{"formula": "TlNa2KCl4", "sg": "P2/m, no. 10", "xc": "LDA (VWN)", "calculated band gap [eV]": 3.52}
{"formula": "K2ZnSiTe4", "sg": "I-42m", "xc": "HSE", "formation energy [eV per atom]": -0.72}
{"formula": "MoBaPO6", "sg": "P312, no. 149", "xc": "r²SCAN", "remark": "not the ground state", "largest spin moment on one atom [μB]": 0.613}
{"formula": "AuKRbAs", "sg": "P21/m, no. 11", "xc": "r²SCAN", "remark": "doubtful", "hole mass (harmonic mean over directions) [m_e]": 1.780}
{"formula": "Ge3S5Se", "sg": "R3, no. 146", "xc": "r2SCAN+SOC", "mean electron effective mass [electron masses]": 0.36}
{"formula": "Mg2BaO3", "sg": "Immm, no. 71", "case": "+1.6% isotropic strain within the (100) plane", "xc": "PET-OMat-S (machine-learned potential)", "volume [Å³ per atom]": 14.0}
{"formula": "NiV4", "sg": "C2/m, no. 12", "case": "at the lattice parameters of V4Rh", "xc": "HSE", "remark": "without LO-TO splitting", "highest zone-center phonon frequency [cm⁻¹]": 283}
{"formula": "ZnHgSeTe", "sg": "R3m, no. 160", "xc": "Stillinger-Weber (force field)", "bulk modulus [GPa]": 56}